[r2SCAN+rVV10] Ru2NiCu (space group P4/mmm): electronic DOS in a window of about ±0.2 eV centered on the Fermi energy = 1.085 states/eV per atom, average Fermi velocity = 3.444 10⁵ m/s
[DFT-PBEsol] Zr2Ta3Si4 (space group P21/c), (010) surface, 13.6 Å film: electronic DOS in a window of about ±0.2 eV centered on the Fermi energy = 0.486 states/eV per atom
[DFT-r2SCAN] MnRuCoSi (space group F-43m), (1 1 0) surface plane, 6.1 Å thin film: electronic DOS in a window of about ±0.2 eV centered on the Fermi energy = 0.623 states/eV per atom, spin polarisation of the electronic states near the Fermi level = 21.17 %, maximum site-projected spin moment = 3.682 Bohr magnetons
[DFT-r2SCAN] TiAuCuIn (space group F-43m), (1 1 0) surface plane, 6.8 Å thin film: electronic DOS in a window of about ±0.2 eV centered on the Fermi energy = 0.893 states/eV per atom
[vdW-DF3-opt2] Rh2Pt5 (space group C2/m), (1 0 0) surface plane, 8.6 Å thin film: electronic DOS in a window of about ±0.2 eV centered on the Fermi energy = 1.834 states/eV per atom
[DFT-PBEsol] LaIr2Al2, (100)-oriented slab, approximately 8 Å thick, indexed in the ordered unit cell, with In on the outermost Al sites: electronic DOS in a window of about ±0.2 eV centered on the Fermi energy = 0.479 states/eV per atom
[GAM] Sr2CaAg6, (10-10)-oriented slab, ~7 Å slab cut parallel to {11-20} of the hexagonal parent structure, with Au occupying the outermost Ag sites: electronic DOS in a window of about ±0.2 eV centered on the Fermi energy = 0.344 states/eV per atom
[DFT-HSE06] Co2Ag3Al3 (space group Cm): electronic DOS in a window of about ±0.2 eV centered on the Fermi energy = 0.224 states/eV per atom, spin polarisation of the electronic states near the Fermi level = -5.63 %, maximum site-projected spin moment = 1.901 Bohr magnetons